1. monoclinic (P21/c) HfO2 with Al on 6.25% of the cation sites and compensating vacancies on 1.56% of the O sites, clamped to the polar phase's (001) plane at +1% biaxial strain, in its own lowest orientation, one quasi-random Hf30Al2O63 cell: LDA (remark: not checked against measurements) shortest cell edge in the pseudocubic setting 5.008 Å, median of the three pseudocubic lattice parameters 5.094 Å, longest pseudocubic axis 5.218 Å
2. amorphous mixed oxide of indium, gallium and zinc in the atomic proportions 3:1:2, Zn atom (neighbours O at 1.84, 1.93 and 1.96 Å; nearest metal In at 2.84 Å; 2.28 Å from the defect) at an O vacancy (charge +2; the missing O was bonded to 1 In, 1 Ga and 2 Zn; nearest metals Zn at 2.3 Å, In at 2.7 Å, Zn at 2.7 Å, Ga at 2.9 Å and Ga at 3.3 Å): HSE06 on r2SCAN geometries (remark: such values missed their lab check; a learned potential made the glass) ⁶⁷Zn quadrupolar coupling constant C_Q 39.2 MHz, quadrupole asymmetry parameter η 0.52
3. InGaZnO₄ (IGZO) [No. 10], substitutional Co impurity at the Ga site, with its cations ordered, in its lowest form at each charge: HSE06 (remark: the supercell may bias an open shell's anisotropy; not checked against measurements) dΔE_f/dε for (001) in-plane biaxial strain (positive in tension), q = -1, εF = 0 at the VBM -96 meV/%, rate of change of formation energy with axial tensile strain, stress applied along [100] only, charge -1, electron chemical potential at the valence band maximum -12 meV/%
4. one Fe atom on free-standing pristine hexagonal bilayer SiO2: RPBE on r2SCAN+rVV10 geometries (remark: not checked against measurements) through-sheet diffusion barrier from where the atom lands 0.87 eV
5. clean Si(111)-(2×2) adatom reconstruction, reaction SiH4(g) → SiH3* + H* (dissociative adsorption; SiH3 goes to the Si rest atom and H to the Si adatom) at an adatom and the nearest rest atom (bare Si and bare Si), 1.54 nm² cell: HSE06-D3(BJ)//r2SCAN+rVV10 (remark: not checked against measurements) reactant adsorption energy (negative if bound) -0.37 eV, product energy referenced to the separated reactants -2.13 eV
6. bromine–xenon neutral-atom pair in isolation, lowest electronic state found, relative to the separate atoms: scalar-relativistic Hartree-Fock (remark: not checked against measurements) potential energy of interaction with the atoms 0.3 Å apart 11022.5 eV, potential energy of interaction with the atoms 0.35 Å apart 7534.3 eV, potential energy of interaction with the atoms 0.4 Å apart 5221.3 eV, potential energy of interaction with the atoms 0.45 Å apart 3700.5 eV, potential energy of interaction with the atoms 0.5 Å apart 2715.4 eV, potential energy of interaction with the atoms 0.6 Å apart 1575.3 eV
7. loss of Cl⁻ from BFCl on gas-phase electron attachment to leave neutral BF: ωB97M-V//ωB97X-D3(BJ) (remark: not checked against measurements) thermochemical threshold Eth(0 K) -0.83 eV
8. bilayer of GaSe-type Ga2SSe (Se-Ga-Ga-S from the bottom) on H-MoTe2 in AbA AccA stacking, sites lettered from the bottom, anions in capitals, strained to a common lattice: optB86b-vdW (remark: not checked against measurements; sensitive to the choice of valence shells) energy relative to AbA BaaB stacking 74.44 meV per unit cell, vdW gap d_vdW (atomic plane to atomic plane) 3.967 Å
9. ZB indium phosphide, substitutional Sc impurity at the In site, neutral: HSE06 (partly with r2SCAN force constants) + T-matrix and Boltzmann transport (remark: the same calculation in r2SCAN missed its lab check) phononic thermal conductivity at room temperature with 1 × 10¹⁷ defects per cubic centimeter 71.5 W/m-K, κph (T = 300 K, n_def = 1 × 10¹⁸ cm⁻³) 70.0 W/m-K, lattice heat conductivity for 1 × 10¹⁹ defects per cubic centimeter at room temperature 58.9 W/m-K, lattice thermal conductivity at room temperature for a defect concentration of 1 × 10²⁰ cm⁻³ 30.3 W/m-K, lattice thermal conductivity at room temperature for a defect concentration of 1 × 10²¹ cm⁻³ 11.9 W/m-K
10. Si-for-Ni substitution at the (011) twin boundary of MnP-structure NiSi, 1.51 solute atoms per nm²: RPBE (remark: not checked against measurements) most-stable-site segregation energy, bulk NiSi same-site reference, negative when bound -0.31 eV
11. 2H-phase WS₂ (P63/mmc) with 2.08% N-for-S substitution (dopant concentration 7.7×10²⁰ cm⁻³), bulk layered crystal, periodic array of neutral dopants, at the undoped r2SCAN+rVV10 lattice: r2SCAN on r2SCAN+rVV10 geometries (remark: not checked against measurements) difference in Fermi level depth in the valence band (with SOC minus without, undoped host, rigid bands, equal hole count) -0.001 eV
12. surface reaction SiH₂Cl_ads → SiHCl_ads + H_ads on CoSi₂(110), Co/Si termination: rev-vdW-DF2 (remark: not checked against measurements) reaction energy with each species adsorbed separately 0.05 eV